Calculated properties

- dissociative (e,2e) reaction of gas-phase SbCl2(NCO) leading to neutral SbCl(NCO) and the Cl⁺ ion: CCSD(T)//ωB97X-D3(BJ) (remark: not checked against measurements) thermochemical threshold Eth(0 K) 16.29 eV
- α-cristobalite SiO2(101) with 4.9 Q³ silanols per nm², ordered monolayer of the silanetriol C11H27NO3Si (O-H* + R-Si(OH)3 → O-Si(OH)2R* + H2O, R = 11-aminoundecyl), 2.45 × 10¹⁴ molecules/cm², 1 per cell: BEEF-vdW on rev-vdW-DF2 geometries (remark: not checked against measurements; the silanes aren't cross-linked) reaction energy per molecule relative to the uncoated surface and gas-phase molecules (negative = favorable) -1.47 eV
- a-SiCN:H (21 at.% H, Si46N32C26H28), one NH3 molecule, at the bottleneck of one cell, ring of 7 Si, 5 C and 2 N atoms, centered 1.05 Å from the nearest atom of the unperturbed glass, shortest contact H–H 1.61 Å: r²SCAN on r²SCAN+rVV10 geometries (remark: not checked against measurements; the glass is a bond-switching model; for the intact gas, which may also react with the glass; one of the path's saddles is unconfirmed, so the barrier may be too low; a lower path may be missing) Ea for permeation (highest transition state on the easiest route through the glass vs. the free gas) 2.82 eV, percolation barrier for diffusion through the glass, measured from the deepest site 3.24 eV
- HfZrO4 (space group Pc), W on Hf's site next to interstitial O, an ordered alloy, in its lowest form at each charge: DFT-r2SCAN (remark: not checked against measurements) defect relaxation volume for q = 0 5.3 Å^3, biaxial strain coefficient of the formation energy, (001) plane, tensile strain positive, charge state q = 0 -87 meV/%, strain coefficient of the formation energy for uniaxial stress along [100], tension positive, charge state q = 0 -67 meV/%
- gas-phase bond fission of IrF2Cl yielding IrFCl + F: CCSD(T)//ωB97X-D3(BJ) (remark: not checked against measurements) bond strength (BDE, 0 K) 3.25 eV
- α-AlF3(11-20), reaction Al(CH3)2* + F* + Al(CH3)3(g) → Al(CH3)3* + AlF(CH3)2(g) at a top Al atom (originally bonded to 5 F), 1.39 nm² cell: ωB97M-V//r²SCAN+rVV10 (remark: not checked against measurements; a state may be metastable; includes a rearrangement of the surface) ΔE of ligand uptake 0.48 eV
- (3 3 1) CoSi2 surface (space group No. 225), outer planes as cut: Si/Co/Si/Si at depths of 0.0/0.3/0.6/1.2 Å: optB88-vdW//rev-vdW-DF2 (remark: not checked against measurements) surface energy per unit area 1.70 J/m^2
- ligand-exchange pathway from TaBr5 + BH3 to TaHBr4 + BH2Br in the gas phase: CCSD(T)//ωB97X-D3(BJ) (remark: not checked against measurements) ΔrH(298 K) 25.2 kJ/mol
- MFM capacitor at 0 V (ferroelectric: Pca21 Hf0.5Zr0.5O2 (111), both electrodes: Ni (111)), 6 cation planes thick, ordered alloy, fcc Ni strained to fit the film, abrupt single-domain model, polarization counted from cubic fluorite, at the interface that the polarization points away from: r²SCAN+rVV10 (remark: not checked against measurements) interfacial separation (outermost film cations to first electrode plane) 2.71 Å, Δz_buckling (first electrode layer) 0.38 Å, Bader charge per unit area of the electrode half nearer the interface 1.41 e/nm², mean magnetic moment in the electrode's first plane 0.75 μB, average net Bader charge of the outermost O in the film -1.26 e, Δz_max of the film's O beyond its outermost cations 1.26 Å
- PdSi (space group Pnma), interstitial Si: DFT-r2SCAN (remark: not checked against measurements; its lowest form is Si on Pd's site plus Pd interstitial) effective defect formation energy in the stoichiometric compound at 300 °C 2.47 eV, binding energy (Si on Pd's site and Pd interstitial, > 0 is attractive) 1.07 eV
- monoclinic (P21/c) ZrO2 with Al on 12.5% of cation sites and F on 6.25% of anion sites, relaxed lattice parameters and positions (zero stress), one Zr28Al4O60F4 SQS, no configurational averaging: DFT-HSE06 (remark: not checked against measurements) minimum pseudocubic lattice parameter 5.100 Å, median of the three pseudocubic lattice parameters 5.114 Å, longest pseudocubic axis 5.350 Å
- ligand-exchange pathway from Al(CH3)2Cl + Al(C2H5)3 to Al(C2H5)(CH3)2 + Al(C2H5)2Cl in the gas phase: CCSD(T)//ωB97X-D3(BJ) (remark: not checked against measurements) ΔrH(298 K) -1.0 kJ/mol